Within DFT-r2SCAN, RbTe6 (C2/c) (r2SCAN-relaxed structure, b < a < c) (remark: without dispersion, so weakly bound layers or chains may lie too far apart) is found to have a mean Fermi velocity of 13.3 ×10⁵ m/s. Within r2SCAN with semicore states, an O atom (bonded to 1 In and 2 Ga at 1.83 to 2.26 Å) in a-InGaZnO4 (defect-free, melt-quenched sample 1) (remark: such values missed their lab check; a learned potential made the glass) is found to have a quadrupole coupling C_Q of ¹⁷O of 5.32 MHz.